Calculated properties

compound & system & theory & remark & result \\
\hline
Al-doped rutile TiO$_{2}$ with 1 Al replacing Ti and 1 interstitial H per 8 formula units & most stable candidate in the search, (101) layer of P1 symmetry locked in plane to the MoO$_{2}$ lattice, rutile prototype axes & r2SCAN+rVV10 & not checked against measurements; for one orientation of the dopants; undoped rutile TiO2 comes out much too soft; includes local shifts around the defects & mean polar off-centring of titanium along the a axis 0.009 Å; polar displacement parallel to b averaged over titanium sites 0.119 Å; average polar displacement of Ti along c 0.047 Å \\
TiO$_{2}$ (rutile phase, 8-f.u. supercell, 1 Ti replaced with Zr) & (110) film at -2% biaxial strain, space group Imm2, the ideal rutile cell's axes a ≤ b & DFT-PBEsol & not checked against measurements; for one orientation of the dopants; undoped rutile TiO2 comes out much too soft; includes local shifts around the defects & mean polar off-centring of titanium along the a axis 0.021 Å; polar displacement parallel to b averaged over titanium sites 0.021 Å; average polar displacement of Ti along c 0.000 Å; ionic polarization calculated from formal charges 0.9 μC/cm2 \\
rutile TiO2 with 1 Zr for Ti in 8 formula units & (110) film clamped to the lattice of IrO2, space group Cm, the ideal rutile cell's axes a ≤ b & DFT-PBEsol & not checked against measurements; for one orientation of the dopants; its symmetry isn't settled; undoped rutile TiO2 comes out much too soft; includes local shifts around the defects & mean polar off-centring of titanium along the a axis 0.001 Å; polar displacement parallel to b averaged over titanium sites 0.001 Å; average polar displacement of Ti along c 0.163 Å \\
anatase TiO2 with 2 W for Ti and 1 Ti vacancy in 8 formula units & lowest arrangement found, stress-free, space group P2, the ideal anatase cell's axes a ≤ b & DFT-PBEsol & not checked against measurements; includes local shifts around the defects & mean polar off-centring of titanium along the a axis 0.025 Å; polar displacement parallel to b averaged over titanium sites 0.025 Å; average polar displacement of Ti along c 0.000 Å \\
(Mg, F) co-doped rutile TiO$_{2}$ with 1 Mg replacing Ti and 2 F replacing O in 16 formula units & lowest-energy configuration found, relaxed to zero stress, space group Cm, parent rutile axes with a ≤ b & DFT-PBEsol & not checked against measurements; functionals disagree on whether it's polar; undoped rutile TiO2 comes out much too soft; includes local shifts around the defects & mean polar off-centring of titanium along the a axis 0.001 Å; polar displacement parallel to b averaged over titanium sites 0.001 Å; average polar displacement of Ti along c 0.019 Å \\
perovskite (BaTiO$_{3}$)_8 containing 6 substitutional Hf at Ti positions & one stress-free SQS supercell, P4mm symmetry, a$_{pc}$ ≤ b$_{pc}$ ≤ c$_{pc}$ & r2SCAN+rVV10 & not checked against measurements; includes local shifts around the defects & mean polar off-centring of titanium along the a axis 0.000 Å; polar displacement parallel to b averaged over titanium sites 0.000 Å; average polar displacement of Ti along c 0.163 Å \\
rutile-phase TiO$_{2}$ containing 1 Mg in place of Ti and 1 vacant O site per 8 formula units & lowest-energy configuration found, (110) film epitaxially strained to MoO$_{2}$, space group P1, axes of the ideal rutile cell with a ≤ b & DFT-PBEsol & not checked against measurements; for one orientation of the dopants; undoped rutile TiO2 comes out much too soft; includes local shifts around the defects & mean polar off-centring of titanium along the a axis 0.019 Å; polar displacement parallel to b averaged over titanium sites 0.023 Å; average polar displacement of Ti along c 0.075 Å \\
zinc-doped TiO$_{2}$ anatase (1 Zn in place of titanium and 1 vacant oxygen site in 8 formula units) & energetically most favorable arrangement found, no external stress, Cm space group, axes of the anatase parent cell with a ≤ b & DFT-PBEsol & not checked against measurements; an anion lies between two sites, so this means little; includes local shifts around the defects & mean polar off-centring of titanium along the a axis 0.000 Å; polar displacement parallel to b averaged over titanium sites 0.021 Å; average polar displacement of Ti along c 0.009 Å \\
anatase cell of 8 TiO$_{2}$ units with 2 Ga and 2 Sb occupying Ti positions & lowest-energy configuration found, zero stress, space group P2, axes of the ideal anatase cell with a ≤ b & r2SCAN+rVV10 & not checked against measurements; includes local shifts around the defects & mean polar off-centring of titanium along the a axis 0.033 Å; polar displacement parallel to b averaged over titanium sites 0.033 Å; average polar displacement of Ti along c 0.000 Å; ionic polarization calculated from formal charges 2.3 μC/cm2 \\
perovskite SrTiO3 with 3 Ba for Sr in 4 formula units & lowest arrangement found, (001) film clamped to the lattice of LaNiO3, space group P4mm, pseudocubic axes a ≤ b & DFT-PBEsol & not checked against measurements; for one orientation of the dopants; omits the quantum motion that keeps real SrTiO3 non-polar; includes local shifts around the defects & mean polar off-centring of titanium along the a axis 0.000 Å; polar displacement parallel to b averaged over titanium sites 0.000 Å; average polar displacement of Ti along c 0.316 Å \\
rutile TiO2 with 2 Al for Ti and 1 O vacancy in 8 formula units & one quasi-random cell, stress-free, space group Cm, the ideal rutile cell's axes a ≤ b & r2SCAN+rVV10 & not checked against measurements; undoped rutile TiO2 comes out much too soft; includes local shifts around the defects & mean polar off-centring of titanium along the a axis 0.072 Å; polar displacement parallel to b averaged over titanium sites 0.072 Å; average polar displacement of Ti along c 0.007 Å; ionic polarization calculated from formal charges 9.2 μC/cm2 \\
rutile-phase TiO$_{2}$ containing 1 Ba in place of Ti and 1 vacant O site per 16 formula units & lowest-energy arrangement identified, zero stress, space group P1, ideal rutile cell setting with a ≤ b & r2SCAN+rVV10 & not checked against measurements; the rutile cell is partly reconstructed; the rutile cell can't hold a distortion that may lower it; undoped rutile TiO2 comes out much too soft; includes local shifts around the defects & mean polar off-centring of titanium along the a axis 0.159 Å; polar displacement parallel to b averaged over titanium sites 0.039 Å; average polar displacement of Ti along c 0.034 Å \\
perovskite SrTiO3 with 4 Sn for Ti in 8 formula units & one quasi-random cell, stress-free, space group P1, pseudocubic axes a ≤ b ≤ c & DFT (LDA) & not checked against measurements; omits the quantum motion that keeps real SrTiO3 non-polar; includes local shifts around the defects & mean polar off-centring of titanium along the a axis 0.008 Å; polar displacement parallel to b averaged over titanium sites 0.041 Å; average polar displacement of Ti along c 0.040 Å \\
perovskite (SrTiO$_{3}$)_4 containing 1 substitutional Hf at Ti positions & (001) film coherently strained to SrVO$_{3}$, space group P4, pseudocubic axes with a ≤ b & DFT (LDA) & not checked against measurements; for one orientation of the dopants; omits the quantum motion that keeps real SrTiO3 non-polar; includes local shifts around the defects & mean polar off-centring of titanium along the a axis 0.000 Å; polar displacement parallel to b averaged over titanium sites 0.000 Å; average polar displacement of Ti along c 0.110 Å \\
Ruddlesden-Popper Sr2TiO4 with 1 La for Sr and 1 Na for Sr in 4 formula units & lowest arrangement found, stress-free, space group Cm, the ideal Ruddlesden-Popper cell's axes a ≤ b & DFT (LDA) & not checked against measurements; includes local shifts around the defects & mean polar off-centring of titanium along the a axis 0.000 Å; polar displacement parallel to b averaged over titanium sites 0.013 Å; average polar displacement of Ti along c 0.051 Å \\
perovskite (SrTiO$_{3}$)_8 containing 2 substitutional Hf at Ti positions & Cc (No. 9), one stress-free SQS cell, pseudocubic setting with a ≤ b ≤ c & r2SCAN+rVV10 & not checked against measurements; functionals give different space groups; omits the quantum motion that keeps real SrTiO3 non-polar; includes local shifts around the defects & mean polar off-centring of titanium along the a axis 0.021 Å; polar displacement parallel to b averaged over titanium sites 0.021 Å; average polar displacement of Ti along c 0.117 Å \\
perovskite (CaTiO$_{3}$)_8 containing 5 substitutional Sn at Ti positions & single SQS, zero stress, space group P1, pseudocubic axes with a ≤ b ≤ c & DFT (LDA) & not checked against measurements; includes local shifts around the defects & mean polar off-centring of titanium along the a axis 0.045 Å; polar displacement parallel to b averaged over titanium sites 0.001 Å; average polar displacement of Ti along c 0.053 Å \\
rutile TiO2 with 1 Zr for Ti in 8 formula units & (110) film clamped to the lattice of MoO2, space group Cm, the ideal rutile cell's axes a ≤ b & r2SCAN+rVV10 & not checked against measurements; for one orientation of the dopants; undoped rutile TiO2 comes out much too soft; includes local shifts around the defects & mean polar off-centring of titanium along the a axis 0.032 Å; polar displacement parallel to b averaged over titanium sites 0.032 Å; average polar displacement of Ti along c 0.002 Å \\
rutile-phase TiO$_{2}$ containing 2 Sc in place of Ti and 1 vacant O site per 8 formula units & lowest-energy configuration found, (001) film under +2% biaxial strain, space group Imm2, ideal rutile axes with a ≤ b & DFT (LDA) & not checked against measurements; undoped rutile TiO2 comes out much too soft; includes local shifts around the defects & mean polar off-centring of titanium along the a axis 0.054 Å; polar displacement parallel to b averaged over titanium sites 0.054 Å; average polar displacement of Ti along c 0.000 Å; ionic polarization calculated from formal charges 6.7 μC/cm2 \\
Sc-doped rutile TiO$_{2}$ with 2 Sc replacing Ti and 2 interstitial Li per 8 formula units & lowest-energy arrangement identified, zero stress, space group C2, ideal rutile cell setting with a ≤ b & r2SCAN+rVV10 & not checked against measurements; undoped rutile TiO2 comes out much too soft; includes local shifts around the defects & mean polar off-centring of titanium along the a axis 0.000 Å; polar displacement parallel to b averaged over titanium sites 0.000 Å; average polar displacement of Ti along c 0.053 Å \\
perovskite SrTiO3 with 1 La for Sr and 1 Al for Ti in 4 formula units & lowest arrangement found, (001) film at -1% biaxial strain, space group P2, pseudocubic axes a ≤ b & r2SCAN+rVV10 & not checked against measurements; for one orientation of the dopants; omits the quantum motion that keeps real SrTiO3 non-polar; includes local shifts around the defects & mean polar off-centring of titanium along the a axis 0.000 Å; polar displacement parallel to b averaged over titanium sites 0.000 Å; average polar displacement of Ti along c 0.007 Å; ionic polarization calculated from formal charges 0.2 μC/cm2 \\
rutile TiO2 with 1 Ca for Ti and 2 interstitial H in 16 formula units & lowest arrangement found, stress-free, space group P1, the ideal rutile cell's axes a ≤ b & DFT-PBEsol & not checked against measurements; the rutile cell can't hold a distortion that may lower it; undoped rutile TiO2 comes out much too soft; includes local shifts around the defects & mean polar off-centring of titanium along the a axis 0.007 Å; polar displacement parallel to b averaged over titanium sites 0.032 Å; average polar displacement of Ti along c 0.004 Å; ionic polarization calculated from formal charges 6.4 μC/cm2 \\
perovskite (CaTiO$_{3}$)_8 containing 3 substitutional Zr at Ti positions & single SQS, zero stress, space group P1, pseudocubic axes with a ≤ b ≤ c & DFT (LDA) & not checked against measurements; includes local shifts around the defects & mean polar off-centring of titanium along the a axis 0.043 Å; polar displacement parallel to b averaged over titanium sites 0.024 Å; average polar displacement of Ti along c 0.034 Å \\
rutile-phase TiO$_{2}$ containing 1 Be in place of Ti and 1 vacant O site per 8 formula units & lowest-energy arrangement identified, zero stress, space group P1, ideal rutile cell setting with a ≤ b & DFT (LDA) & not checked against measurements; undoped rutile TiO2 comes out much too soft; includes local shifts around the defects & mean polar off-centring of titanium along the a axis 0.003 Å; polar displacement parallel to b averaged over titanium sites 0.009 Å; average polar displacement of Ti along c 0.096 Å \\
perovskite BaTiO3 & (001) film at -1% biaxial strain, space group Cm, pseudocubic axes a ≤ b & r2SCAN+rVV10 & not checked against measurements; functionals give different space groups & mean polar off-centring of titanium along the a axis 0.065 Å; polar displacement parallel to b averaged over titanium sites 0.065 Å; average polar displacement of Ti along c 0.157 Å \\
rutile TiO2 with 1 Al for Ti and 1 F for O in 8 formula units & lowest arrangement found, (101) film clamped to the lattice of IrO2, space group P1, the ideal rutile cell's axes & r2SCAN+rVV10 & not checked against measurements; for one orientation of the dopants; undoped rutile TiO2 comes out much too soft; includes local shifts around the defects & mean polar off-centring of titanium along the a axis 0.010 Å; polar displacement parallel to b averaged over titanium sites 0.012 Å; average polar displacement of Ti along c 0.052 Å; ionic polarization calculated from formal charges 9.0 μC/cm2 \\
rutile TiO$_{2}$ with 1 Mg substituting for Ti and 1 Mg interstitial per 16 formula units & lowest-energy configuration found, relaxed to zero stress, space group Cm, parent rutile axes with a ≤ b & DFT (LDA) & not checked against measurements; the rutile cell can't hold a distortion that may lower it; undoped rutile TiO2 comes out much too soft; includes local shifts around the defects & mean polar off-centring of titanium along the a axis 0.000 Å; polar displacement parallel to b averaged over titanium sites 0.010 Å; average polar displacement of Ti along c 0.000 Å; ionic polarization calculated from formal charges 1.7 μC/cm2 \\
Ga-doped rutile TiO$_{2}$ with 2 Ga replacing Ti and 2 interstitial Li per 8 formula units & lowest-energy arrangement identified, zero stress, space group C2, ideal rutile cell setting with a ≤ b & DFT-PBEsol & not checked against measurements; functionals give different forms of the rutile cell; undoped rutile TiO2 comes out much too soft; includes local shifts around the defects & mean polar off-centring of titanium along the a axis 0.000 Å; polar displacement parallel to b averaged over titanium sites 0.000 Å; average polar displacement of Ti along c 0.004 Å; ionic polarization calculated from formal charges 3.4 μC/cm2 \\
perovskite (SrTiO$_{3}$)_8 containing 2 substitutional Ba at Sr positions & single SQS realization, lattice and atoms fully relaxed at zero pressure, Cm, axes a$_{pc}$ ≤ b$_{pc}$ ≤ c$_{pc}$ & DFT-PBEsol & not checked against measurements; omits the quantum motion that keeps real SrTiO3 non-polar; includes local shifts around the defects & mean polar off-centring of titanium along the a axis 0.042 Å; polar displacement parallel to b averaged over titanium sites 0.071 Å; average polar displacement of Ti along c 0.071 Å \\
TiO$_{2}$ in its rutile form & (110) film clamped to the lattice of IrO2, space group Cmm2, the ideal rutile cell's axes a ≤ b & r2SCAN+rVV10 & not checked against measurements; undoped rutile TiO2 comes out much too soft & mean polar off-centring of titanium along the a axis 0.000 Å; polar displacement parallel to b averaged over titanium sites 0.000 Å; average polar displacement of Ti along c 0.207 Å \\
rutile-phase TiO$_{2}$ containing 2 Al in place of Ti and 1 vacant O site per 16 formula units & (110) epilayer, +2% biaxial strain, most stable atomic arrangement identified, sp. gr. Cm, ideal rutile crystal axes chosen so that a ≤ b & DFT-PBEsol & not checked against measurements; the rutile cell can't hold a distortion that may lower it; for one orientation of the dopants; undoped rutile TiO2 comes out much too soft; includes local shifts around the defects & mean polar off-centring of titanium along the a axis 0.036 Å; polar displacement parallel to b averaged over titanium sites 0.036 Å; average polar displacement of Ti along c 0.074 Å \\
rutile-phase TiO$_{2}$ containing 2 Al in place of Ti and 1 vacant O site per 8 formula units & most stable candidate in the search, (101) layer of P1 symmetry locked in plane to the RuO$_{2}$ lattice, rutile prototype axes & DFT-PBEsol & not checked against measurements; undoped rutile TiO2 comes out much too soft; includes local shifts around the defects & mean polar off-centring of titanium along the a axis 0.039 Å; polar displacement parallel to b averaged over titanium sites 0.037 Å; average polar displacement of Ti along c 0.046 Å; ionic polarization calculated from formal charges 12.7 μC/cm2 \\